First-principles data

TiN(111) with a full layer of O on the sites of the next N layer and H on one O in three, band of the O-H stretch of OH bonded to three Ti (one mode per cell) at the reacting site before the step O-H* + SiMe3(NMe2) → O-SiMe3* + HNMe2, 0.9 nm² cell by rev-vdW-DF2 (remark: such values missed their lab check in r2SCAN+rVV10; an idealized termination) → harmonic wavenumber 3646 1/cm
4H-SiC slab with a bare (11$\bar{2}$0) face, Si atom (bonded to 3 C and N) of intact adsorbed SiMe3(NMe2), coverage 0.93 per nm² by HSE06 ΔSCF on r2SCAN+rVV10 geometries (remark: not checked against measurements; at best metastable, as a reacted form is lower) → chemical shift of the silicon 2p3/2 binding energy relative to Si with one N and 3 C neighbours in N,N-dimethyltrimethylsilylamine vapour 0.93 eV
amorphous In-Ga-Zn oxide (In:Ga:Zn = 1:4:1), Zn atom (bonded to 4 O; 3.70 Å from the defect) at an O vacancy holding two H (charge 0; as two H on metals; the missing O was bonded to 1 In, 1 Ga and 1 Zn; nearest metals Zn at 2.1 Å, Ga at 2.2 Å, In at 2.6 Å, Ga at 2.8 Å and Zn at 3.1 Å) by LAK on r2SCAN geometries (remark: such values missed their lab check; a learned potential made the glass) → ⁶⁷Zn quadrupolar coupling constant C_Q 25.0 MHz
hydroxylated anatase TiO2(001), with 4.7 terminal OH per nm², N atom (bonded to 3 C, and to Ti of the surface) of intact adsorbed NEt3, coverage 0.78 per nm² by HSE06 ΔSCF on r2SCAN+rVV10 geometries (remark: not checked against measurements; the real surface's full reconstruction is left out; at best metastable, as a reacted form is lower) → core-level N 1s binding-energy shift (relative to N bonded to 3 C in gaseous NEt3) 0.45 eV
aqueous cleavage of the Si-H bond of SiH2(NH2)-H (a cluster model of hydrogen-rich nitride or polysilazane) by F⁻, 3 further explicit waters, etchant at 1 mol/L, associative path by r2SCAN-D4/SMD//B3LYP-D4 (remark: this method missed its lab check) → ΔG‡ at 25 °C (maximum rise in G from the reactants or any prior minimum) 55.2 kJ/mol, log10 of the Eyring rate constant per bond (s⁻¹) at 25 °C and 1 M etchant 3.1
amorphous Ta$_{2}$O$_{5}$ with a surface OH density of 4.7 nm⁻², reaction O-TaCl4* + H2O → O-TaCl3(OH)* + HCl (co-reactant's ligand exchange; following O-H* + TaCl5 → O-TaCl4* + HCl; the grafted Ta is bonded to one O of the surface; one surface proton has also moved), 1.27 nm² cell by rev-vdW-DF2//r2SCAN+rVV10 (remark: r2SCAN+rVV10 missed its lab check on barriers; one patch of a glass that a learned potential made; the barrier may be largely the molecule's release from another site; the reference surface relaxed to a lower form) → activation energy from the adsorbed state 0.88 eV, transition-state energy relative to the separated reactants 0.02 eV, back-reaction barrier from the surface-bound products 0.15 eV, overall barrier for reaction and desorption, taken as the largest uphill energy difference from any earlier to any later state 1.19 eV
aqueous conversion of [Fe(C4H4O6)(OH)(H2O)3]⁻ (distorted trigonal bipyramidal, quintet, ligand bound by 1 carboxyl O, protonated at alcohol O ×2) to [Fe(C4H3O6)(H2O)3]⁻ (octahedral, quintet, ligand bound by 1 alcohol O, 1 alcohol OH and 1 carboxyl O, protonated at coordinated alcohol O), balanced by liquid water; ligand, in any protonation state: L-tartrate by r2SCAN-D4/SMD//B3LYP-D4 with no outer waters (remark: not checked against measurements) → ΔG°(25 °C) 7.8 kJ/mol
surface reaction of adsorbed WOCl$_{4}$ with adsorbed H, giving adsorbed WOCl$_{3}$ and HCl, on Si-terminated tetragonal WSi$_{2}$(112) carrying 7.2 pre-adsorbed H per nm², 1.24 nm² cell by harmonic transition-state theory on r2SCAN+rVV10//rev-vdW-DF2 (remark: the same calculation in rev-vdW-DF2 missed its lab check on clean surfaces' barriers; the layer rearranges into a higher form than its reference, and a lower one may exist; the barrier may be too high, as the path starts above the reactants' lowest state; the barrier may be too low, as DFT didn't follow the whole path; DFT didn't follow the whole path; may be too fast, as any rise to the separated fragments isn't counted; further bonds break past the saddle) → log10 of the site-normalized forward rate constant in s⁻¹ at unit coverages, 200 °C -9.2, log10 of the site-normalized forward rate constant in s⁻¹ at unit coverages, 300 °C -5.3, log10 of the site-normalized forward rate constant in s⁻¹ at unit coverages, 400 °C -2.5
beta-gallium oxide [C2/m, #12], Ge$_{\mathrm{Ga}}$–Zn$_{\mathrm{Ga}}$ pair, charge +1, spin 1/2, on the Ga site with 4 O at a mean 1.84 Å and the Ga site with 4 O at a mean 1.84 Å, about C1 symmetry, nucleus: Ga with 4 O at 1.83 to 1.87 Å, 3.27 Å from the atom with the most spin by HSE06 → ⁶⁹Ga quadrupole coupling constant 19.6 MHz, quadrupolar asymmetry parameter η$_{Q}$ 0.87, spin density integrated over the atom's Voronoi cell -0.003 electrons, s-projected spin magnetization within the atom's PAW sphere -0.002 electrons, l = 1 component of the spin population in the atom's PAW sphere -0.003 electrons, N$_{d}$↑ − N$_{d}$↓ in the atom's PAW sphere 0.001 electrons
Pd2Si [P-62m], Co migration by the vacancy mechanism, on Pd's site, paired with a vacancy of Pd by PBEsol on r2SCAN geometries (remark: the same calculation in r2SCAN missed its lab check; a lower path may be missing) → activation energy for diffusion with a frozen-in vacancy concentration 1.62 eV
copper [Fm$\bar{3}$m, #225], K diffusion via vacancies, on Cu's site, paired with a vacancy of Cu by optB86b-vdW on r2SCAN geometries (remark: not checked against measurements) → 3D migration barrier 1.12 eV, highest saddle-point energy for solute jumps, relative to the most stable solute–vacancy pair 1.12 eV, vacancy–solute binding energy, positive for attraction 1.05 eV
amorphous Al2O3 on amorphous InGa3Zn2O8, O vacancy with added N (charge -1; 5.4 Å into the amorphous Al2O3 from the interface; nearest its centre are N at 0.0 Å, Al at 1.8 Å and Al at 2.0 Å) in a stack by PBEsol on HSE06 geometries (remark: atoms' shifts narrowly missed their lab check; one small model of the interface; includes a wider rearrangement of the stack) → O 1s ΔBE due to the defect (initial state, single atom, r = 3.2 Å from the defect centre) -0.12 eV, O 1s ΔBE due to the defect (initial state, single atom, r = 3.3 Å from the defect centre) -0.20 eV, O 1s ΔBE due to the defect (initial state, single atom, r = 3.4 Å from the defect centre) 0.15 eV
amorphous gallium zinc oxide with an atomic Ga:Zn ratio of 1:5, O atom (bonded to 1 Ga and 2 Zn; 2.10 Å from the defect) at interstitial H (charge -1; as a hydroxyl; nearest metals Zn at 2.3 Å, Zn at 2.5 Å, Zn at 2.8 Å, Zn at 3.0 Å and Zn at 3.4 Å) by HSE06 on r2SCAN geometries (remark: such values missed their lab check; a learned potential made the glass; metals trap two of the electrons, and in HSE06 such forms are almost never as stable as charge +1; includes a lasting rearrangement of the glass) → ¹⁷O quadrupole coupling C_Q (eQV_zz/h) 4.81 MHz
germanium [Fd$\bar{3}$m, #227], periodically ordered alloy containing 1 Be_Ge per 16 Ge lattice sites, neutral Ge15Be cell of symmetry R3m, in tension along [111], other stresses relaxed by r2SCAN → [1$\bar{1}$0] lateral strain at a longitudinal tensile strain of 15% -2.2 %, [1$\bar{1}$0] lateral strain at a longitudinal tensile strain of 17.5% -2.3 %, [1$\bar{1}$0] lateral strain at a longitudinal tensile strain of 20% -2.5 %, [1$\bar{1}$0] lateral strain at a longitudinal tensile strain of 21.1% -2.4 %, [1$\bar{1}$0] lateral strain at a longitudinal tensile strain of 22.5% -2.4 %, [1$\bar{1}$0] lateral strain at a longitudinal tensile strain of 25% -0.1 %
hydroxylated wurtzite ZnO(10$\bar{1}$0), with 3.0 terminal OH, 3.0 bridging OH and 3.0 H$_{2}$O per nm² of surface, surface O atom (bonded to Mo of the adsorbate; accepting an H bond from O; 2.0 Å above the adsorbate-free surface's top heavy atom) beside reacted MoF6 (turned into F6MoO (with O from the slab, on Zn)), coverage 0.75 per nm² by r2SCAN ΔSCF on r2SCAN+rVV10 geometries (remark: its lab check passed, but had no case like this; other products may be lower) → O 1s CLS in the initial-state approximation, relative to the substrate peak 0.91 eV
amorphous Si$_{28}$B$_{6}$P$_{4}$O$_{75}$ (BPSG, 3 B : 2 P : 14 Si), reaction P=O + H2 → P(H)-OH of one molecule with one P=O bond, at one 1.46 Å bond picked for a low transition state, with the attacked P bonded to O at 1.46, O at 1.56, O at 1.57 and O at 1.58 Å, and the double bond's O to 1 P by transition-state theory on r2SCAN+rVV10 (remark: not checked against measurements; the glass is a bond-switching model; other bonds change too; the highest of 2 saddles; no tunnelling or back reaction) → common logarithm of the preexponential factor A in s⁻¹ (T = 900 °C, zero-point contribution included) 11.7
amorphous multicomponent oxide with In, Ga and Zn cations in a mole ratio of 2:3:1, O atom (bonded to 2 In, 1 Ga and 1 Zn; 3.01 Å from the defect) at an O vacancy (charge 0; the missing O was bonded to 2 In and 2 Ga; nearest metals Ga at 1.6 Å, In at 1.8 Å, In at 2.5 Å, Ga at 2.8 Å and Zn at 2.9 Å) by LAK on r2SCAN geometries (remark: such values missed their lab check; a learned potential made the glass; the sign means little, as η is near 1) → ¹⁷O quadrupole coupling C_Q (eQV_zz/h) -2.27 MHz
tetragonal PbTiO3 [P4mm], Sr on Ti's site, in the growth that favours it most, with chemical potentials relative to the elements of -5.91 eV for Sr and -8.05 eV for Ti by r2SCAN with HSE06 band edges (remark: not converged with the cell's size; not checked against measurements) → formation energy (charge -2, Fermi level at VBM) 4.43 eV, energy of defect formation with the Fermi level at the gap centre 1.38 eV
Si(CH$_{2}$CH$_{3}$)$_{3}$(CH$_{3}$) + Zn(C$_{2}$H$_{5}$)$_{2}$ → Si(CH$_{2}$CH$_{3}$)$_{4}$ + Zn(C$_{2}$H$_{5}$)(CH$_{3}$) (gas-phase ligand exchange) by PBE0-D3(BJ)//ωB97X-D3(BJ) (remark: not checked against measurements) → enthalpic barrier at 298 K from infinitely separated reactants along the singlet reaction path 198.4 kJ/mol
Si–N bond-breaking reaction of Si(NH$_{2}$)$_{3}$-N(SiH$_{3}$)$_{2}$ (a cluster representing silicon nitride) with HF and H$_{3}$PO$_{4}$ in water, 3 further explicit waters, etchant at 1 mol/L, its parts already together, associative path by ωB97M-V/C-PCM//B3LYP-D4 (remark: this method missed its lab check; in ωB97M-V/SMD it lies below a neighboring minimum, so is no barrier from that side) → Gibbs free energy of TS6 relative to separated reactants (H transfer, 25 °C) -53.3 kJ/mol
cubic yttrium oxide, Ge$_{\mathrm{Y}}$–Hf$_{\mathrm{Y}}$ pair, charge -1, spin 1/2, on the Y site with 6 O at a mean 2.28 Å and the Y site with 6 O at a mean 2.28 Å, about C1 symmetry, nucleus: Ge with 2 O at 1.91 to 1.95 Å, part of the defect and with the most spin by DD-PBE0 on HSE06 geometries → nuclear quadrupole coupling constant C$_{Q}$ of ⁷³Ge 47.8 MHz, spin density integrated over the atom's Voronoi cell 0.545 electrons
the aqueous equilibrium [Ge(C3H2O4)2(H2O)2] ⇌ [Ge(C3H2O4)2(OH)(H2O)]⁻ + H⁺, ligand, in any protonation state: malonate by PBE0-D3(BJ)/SMD//B3LYP-D4 with no outer waters and a literature proton hydration energy (remark: the same calculation in ωB97M-V/SMD missed its lab check; the method's mean absolute error on like measurements is 4.1 log units) → ionisation constant pKa at 25 °C -4.0
amorphous In-Ga oxide (In:Ga = 1:2), Ga atom (bonded to 5 O at 1.87 to 2.12 Å) (the lower in coupling of 2 such), defect-free, quenched sample 3 by r2SCAN with semicore states (remark: such values missed their lab check; a learned potential made the glass) → nuclear quadrupole coupling constant C_Q of ⁷¹Ga -15.9 MHz
tetragonal BaTiO3 [P4mm], interstitial Pd by HSE06 (remark: the perfect host is probably unstable at 0 K; a lower state may be missing; a further charge may be stable; this method missed its lab check) → minimum stable charge state 0.00 e
α-alumina [R$\bar{3}$c, #167], Ga$_{\mathrm{Al}}$–Cu$_{\mathrm{i}}$ pair, charge +2, spin 1/2, about C1 symmetry, nucleus: O with 4 Al at 1.89 to 2.10 Å and 1 Cu at 2.00 Å, 2.0 Å from the atom with the most spin by HSE06 → ¹⁷O isotropic hyperfine coupling constant -17.1 MHz, electron–nuclear dipolar coupling constant T for ¹⁷O (A∥ = A$_{iso}$ + 2T) -8.51 MHz, quadrupolar coupling constant χ of oxygen-17 1.92 MHz, quadrupolar asymmetry parameter η$_{Q}$ 0.27, spin density integrated over the atom's Voronoi cell 0.040 electrons, s-projected spin magnetization within the atom's PAW sphere 0.002 electrons
SnO$_{2}$ glass, reaction Sn-O + CH3OH → Sn-OCH3 + H-O of one molecule with one Sn-O bond, at one 2.11 Å bond picked as typical, with the attacked Sn bonded to 6 O, and the leaving O to 3 Sn at angles of 104° and 104° to the bond by PBE0-D3(BJ) on r2SCAN+rVV10 geometries (remark: a learned potential made the glass; the molecule falls apart with no barrier) → computed Γ–Γ gap of the periodic cell in the product configuration 2.93 eV
wurtzite gallium nitride, B$_{\mathrm{Ga}}$–Ca$_{\mathrm{Ga}}$ pair, charge -1 by r2SCAN → Bader partial charge q on one nitrogen atom lying 1.1 Å from the defect center -1.90 e, Bader partial charge q on one nitrogen atom lying 2.2 Å from the defect center -1.59 e, average Bader charge of 2 Ga atoms 2.6 Å from the defect center 1.59 e, average Bader charge of 2 N atoms 2.7 Å from the defect center -1.79 e, average Bader charge of 2 Ga atoms 3.0 Å from the defect center 1.59 e, average Bader charge of 2 N atoms 3.0 Å from the defect center -1.67 e
amorphous In-Ga-Zn oxide (In:Ga:Zn = 2:1:1), Ga atom (bonded to 4 O; 3.57 Å from the defect) at an O vacancy with one H 2.9 Å away (charge -1; as H on metal; the missing O was bonded to 2 In, 1 Ga and 1 Zn; the metals nearest to the vacant site are Ga at 1.6 Å, In at 1.9 Å, Zn at 2.3 Å, In at 2.3 Å and Zn at 3.0 Å) by r2SCAN (remark: such values missed their lab check; a learned potential made the glass; it may ionize in a larger cell; metals trap two of the electrons, and in HSE06 such forms are almost never as stable as charge +1) → nuclear quadrupole coupling constant C_Q of ⁷¹Ga -23.0 MHz, η$_{Q}$ 0.76
hydroxylated m-HfO$_{2}$($\bar{1}$11) with terminal and bridging OH coverages of 2.3 and 2.3 nm⁻², surface Hf atom (bonded to 6 O, and to N of the adsorbate; 1.5 Å below the adsorbate-free surface's top heavy atom; one of 2 alike) beside intact adsorbed W(NtBu)2(NMe2)2, coverage 0.57 per nm² by r2SCAN on r2SCAN+rVV10 geometries (remark: at best metastable, as a reacted form is lower) → Bader atomic charge q(Hf) in the electronic ground state 2.64 e, Bader atomic charge q(Hf) in the core-hole final state, hole charge counted 2.76 e, spread of the Hf 4f7/2 initial-state shifts across like atoms (highest minus lowest) 0.28 eV
wurtzite AlN [P63mc], B on Al's site next to Hf on Al's site, charge -1, C1 symmetry by PBEsol at r2SCAN's lattice (remark: the ground state's spin is unsure) → average B–N bond length over 3 bonds to the defect B 1.634 Å
the reaction Si2Cl6* → SiCl2SiCl3* + Cl* on Si-terminated PtSi(011) (axes b < a < c) precovered with 3.8 PF3 per nm², 1.58 nm² cell by optB88-vdW//rev-vdW-DF2 (remark: the same calculation in rev-vdW-DF2 missed its lab check on clean surfaces' barriers; the layer has a lower arrangement that the search missed; the surface itself rearranges; DFT didn't follow the whole path; it binds differently on the clean surface) → change in transition-state energy from the clean surface, with both energies relative to the gas 0.22 eV
(101) ZnF$_{2}$, reaction Zn* + 2 F* + HCl(g) → Zn vacancy + ZnFCl(g) + HF(g) at a top Zn atom (originally bonded to 5 F), 1.32 nm² cell by RPBE//r2SCAN+rVV10 (remark: r2SCAN+rVV10 missed its lab check on which materials etch) → overall reaction energy, normalized per atom removed 1.43 eV